Calculated properties

| Formula | Symmetry | Theory | Result |
|---|---|---|---|
| tetragonal TcCe2 | I4/mmm | r2SCAN meta-GGA | formation energy -0.12 eV per atom |
| monoclinic Cd3TeO6 | - | r2SCAN meta-GGA | formation energy -1.30 eV per atom |
| hexagonal Pt2B | P6_3/mmc | r2SCAN meta-GGA | spin polarisation of the current, negative for the minority spin 0.00 %; lowest plasma frequency of any direction 5.59 eV; highest plasma frequency of any direction 6.15 eV; resistivity times mean free path 8.8 10⁻¹⁶ Ω m²; resistivity times mean free path, along the best axis 8.2 10⁻¹⁶ Ω m²; resistivity times mean free path, along the worst axis 10.3 10⁻¹⁶ Ω m² |
| trigonal La3TeS2 | P-3m1 | r2SCAN+rVV10, from the optical spectrum | plasma energy of the free electrons 3.73 eV |